Computed values

compound; system; method; remark; log10 of the net turnover frequency in s⁻¹ at 150 °C, neglecting competing reactions; log10 of the net turnover frequency in s⁻¹ at 250 °C, neglecting competing reactions; log10 of the net turnover frequency in s⁻¹ at 350 °C, neglecting competing reactions
OH-terminated amorphous SiO₂ (4.1 OH nm⁻²); "reaction O-H* + HfCl4 → O-HfCl3* + HCl at a full inhibitor layer of butylphosphonic acid (bound by BuPO3H2 + OH* → PC4H10O3* + H2O; 3.4 per nm²), 1.45 nm² supercell, gas pressure 10 Pa"; transition-state theory on r2SCAN+rVV10; "not checked against measurements; an unconfirmed saddle; one patch of a glass that a learned potential made; the separated products may be too high; the slab has a lower form; with estimated vibrations"; -17.0; -11.4; -7.6